First-principles data

TiSnS4 [C2/m] by PBE+D3(BJ) => formation energy from the elements -0.9 eV atom⁻¹
chalcopyrite AgAlSe$_{2}$, (100) biaxial strain, ε$_{∥}$ = -4.5%, ε$_{⊥}$ = 0 by PET-OMAD-S+D3(BJ) (machine-learned potential) => strain energy E$_{s}$ 44.06 meV/atom, mean biaxial stress (tension positive) -7.451 GPa
K$_{3}$Nb$_{2}$O$_{9}$Ta [#65] by SevenNet-0 (machine-learned potential) => formation energy from the elements -2.5 eV atom⁻¹
dyscrasite (Ag$_{3}$Sb) [#25] by DFT-r2SCAN => bulk modulus B$_{0}$ 81 GPa
wurtzite InSb [#186] by DFT (LDA) => C$_{44}$ 17.84 GPa, ν$_{H}$ 0.296, calculated Vickers hardness (empirical relation) 3.292 GPa, speed of sound (longitudinal, polycrystalline) 3.598 km s⁻¹, speed of sound (shear waves, polycrystal) 1.935 km s⁻¹, Debye temperature (elastic) 199.1 K [observed: InSb (F-43m): Knoop hardness = 220 kgf/mm², or 2.16 GPa (25 g load, orientation-dependent), longitudinal speed of sound = 3.59 km/s (293 K), transverse speed of sound = 1.91 km/s (293 K), Debye temperature = 203 K (referred to 0 K); InSb (sphalerite, F-43m): Poisson's ratio = 0.27]
beta-Nb2N [P-31m] by revTPSS (remark: doubtful: the k-mesh, or the interpolation on it, may be too coarse) => DOS near E$_{F}$ (about ±0.2 eV) 0.377 states/eV per atom
CuAu-ordered Ga$_{0.5}$In$_{0.5}$P by HSE03 => theoretical smallest direct gap 1.664 eV [observed: Ga0.5In0.5P (alloy, F-43m): band gap = 1.98 eV]
sulvanite-type Cu$_{3}$NbSe$_{4}$ by MACE-MPA-0+D3(BJ) (machine-learned potential) => V/N 22 Å^3/atom
ordered Hf$_{0.25}$Ti$_{0.75}$O$_{2}$ [#65], +1.5% equibiaxial strain in (100) by GFN1-xTB (tight binding) (remark: doubtful) => effective mass of electrons 1.50 m_e
Zn4Te3S [P-43m], -2.4% biaxial strain in the (001) plane, other dimensions held by DFT-PBE => theoretical smallest direct gap 1.228 eV
AsMn$_{2}$ [#129] by DFT-PBEsol => magnetization M 1.6 Bohr magnetons per atom
simple cubic Se by PET-OMat-S (machine-learned potential) => speed of sound (longitudinal, polycrystalline) 3.277 km s⁻¹, speed of sound (shear waves, polycrystal) 0.847 km s⁻¹, Debye temperature (elastic) 101.5 K [observed: Se (amorphous): longitudinal speed of sound = 1.84 km/s (290 K), transverse speed of sound = 0.96 km/s (290 K); Se (hexagonal, P3121): Debye temperature = 151.7 K (calorimetric)]